DFT results

formula, symmetry, case, method, remark, result
NiCu3 (100), I4/mmm, 8.9 Å film, r2SCAN+rVV10, doubtful: it includes the strain energy of another functional's geometry, surface energy 2.3 J/m2
Rb4AuBr3, Cmmm, "neutral gold monovacancy, 32-atom cell", r2SCAN meta-GGA, -, M_tot per cell 1 μB; maximum site-projected spin moment 0.021 μB